Calculated properties

At the r²SCAN level, GeSi₂S₆ in C2/c shows a lattice thermal conductivity along a at 300 K by the Boltzmann equation in r2SCAN of 3.39 W/(m K), a lattice thermal conductivity along b at 300 K by the Boltzmann equation in r2SCAN of 2.94 W/(m K), a lattice thermal conductivity along c at 300 K by the Boltzmann equation in r2SCAN of 2.79 W/(m K), a free path beyond which half of the heat is carried at 300 K by the Boltzmann equation in r2SCAN of 34.9 nm, a mean lattice thermal conductivity with one isotope of each element at 300 K by the Boltzmann equation in r2SCAN of 3.06 W/(m K) and a share of the heat-carrying phonons' scattering that is by four-phonon collisions at 300 K by the Boltzmann equation in r2SCAN of 19.0 %. At the r2SCAN+rVV10 level, ScIn₃S₆ in R3 shows a lattice thermal conductivity along a at 300 K by the Boltzmann equation in r2SCAN of 2.83 W/(m K), a lattice thermal conductivity along b at 300 K by the Boltzmann equation in r2SCAN of 2.83 W/(m K), a lattice thermal conductivity along c at 300 K by the Boltzmann equation in r2SCAN of 3.36 W/(m K), a free path beyond which half of the heat is carried at 300 K by the Boltzmann equation in r2SCAN of 62.2 nm, a mean lattice thermal conductivity with one isotope of each element at 300 K by the Boltzmann equation in r2SCAN of 3.01 W/(m K) and a share of the heat-carrying phonons' scattering that is by four-phonon collisions at 300 K by the Boltzmann equation in r2SCAN of 6.9 %. According to r²SCAN, Bi₂GeO₅ in Cmc2₁ has a lattice thermal conductivity along a at 300 K by the Boltzmann equation in r2SCAN of 1.07 W/(m K), a lattice thermal conductivity along b at 300 K by the Boltzmann equation in r2SCAN of 1.45 W/(m K), a lattice thermal conductivity along c at 300 K by the Boltzmann equation in r2SCAN of 1.90 W/(m K), a free path beyond which half of the heat is carried at 300 K by the Boltzmann equation in r2SCAN of 5.2 nm, a mean lattice thermal conductivity with one isotope of each element at 300 K by the Boltzmann equation in r2SCAN of 1.48 W/(m K) and a share of the heat-carrying phonons' scattering that is by four-phonon collisions at 300 K by the Boltzmann equation in r2SCAN of 19.6 %. At the r²SCAN level, CsPt₂Se₃ in R-3m shows a lattice thermal conductivity along a at 300 K by the Boltzmann equation in r2SCAN of 3.03 W/(m K), a lattice thermal conductivity along b at 300 K by the Boltzmann equation in r2SCAN of 3.03 W/(m K), a lattice thermal conductivity along c at 300 K by the Boltzmann equation in r2SCAN of 0.44 W/(m K), a free path beyond which half of the heat is carried at 300 K by the Boltzmann equation in r2SCAN of 14.4 nm, a mean lattice thermal conductivity with one isotope of each element at 300 K by the Boltzmann equation in r2SCAN of 2.24 W/(m K) and a share of the heat-carrying phonons' scattering that is by four-phonon collisions at 300 K by the Boltzmann equation in r2SCAN of 10.8 %. According to r²SCAN, Cd₄ZnTe₅ in R3m has a lattice thermal conductivity along a at 300 K by the Boltzmann equation in r2SCAN of 4.01 W/(m K), a lattice thermal conductivity along b at 300 K by the Boltzmann equation in r2SCAN of 4.01 W/(m K), a lattice thermal conductivity along c at 300 K by the Boltzmann equation in r2SCAN of 3.85 W/(m K), a free path beyond which half of the heat is carried at 300 K by the Boltzmann equation in r2SCAN of 107.2 nm, a mean lattice thermal conductivity with one isotope of each element at 300 K by the Boltzmann equation in r2SCAN of 4.01 W/(m K) and a share of the heat-carrying phonons' scattering that is by four-phonon collisions at 300 K by the Boltzmann equation in r2SCAN of 23.1 %. At the r²SCAN level, Gd₄Te₇ in P-4m2 (remark: without scattering by electrons or spins; metallic, and in good metals electrons carry most of the heat; the lattice part leaves out scattering by electrons, so may be too high) shows a lattice thermal conductivity along a at 300 K by the Boltzmann equation in r2SCAN of 2.79 W/(m K), a lattice thermal conductivity along b at 300 K by the Boltzmann equation in r2SCAN of 2.79 W/(m K), a lattice thermal conductivity along c at 300 K by the Boltzmann equation in r2SCAN of 1.56 W/(m K), a mean lattice thermal conductivity with one isotope of each element at 300 K by the Boltzmann equation in r2SCAN of 2.42 W/(m K) and a lattice thermal conductivity in its best direction at 300 K by the Boltzmann equation in r2SCAN of 2.79 W/(m K). According to r²SCAN, PrAsO₄ in I4₁/amd has a lattice thermal conductivity along a at 300 K by the Boltzmann equation in r2SCAN of 9.89 W/(m K), a lattice thermal conductivity along b at 300 K by the Boltzmann equation in r2SCAN of 9.89 W/(m K), a lattice thermal conductivity along c at 300 K by the Boltzmann equation in r2SCAN of 14.35 W/(m K), a free path beyond which half of the heat is carried at 300 K by the Boltzmann equation in r2SCAN of 43.5 nm, a mean lattice thermal conductivity with one isotope of each element at 300 K by the Boltzmann equation in r2SCAN of 11.39 W/(m K) and a share of the heat-carrying phonons' scattering that is by four-phonon collisions at 300 K by the Boltzmann equation in r2SCAN of 6.0 %. At the r²SCAN level, chalcopyrite MgSnP₂ shows a lattice thermal conductivity along a at 300 K by the Boltzmann equation in r2SCAN of 18.48 W/(m K), a lattice thermal conductivity along b at 300 K by the Boltzmann equation in r2SCAN of 18.48 W/(m K), a lattice thermal conductivity along c at 300 K by the Boltzmann equation in r2SCAN of 21.48 W/(m K), a free path beyond which half of the heat is carried at 300 K by the Boltzmann equation in r2SCAN of 255.6 nm, a mean lattice thermal conductivity with one isotope of each element at 300 K by the Boltzmann equation in r2SCAN of 20.65 W/(m K) and a share of the heat-carrying phonons' scattering that is by four-phonon collisions at 300 K by the Boltzmann equation in r2SCAN of 7.6 %.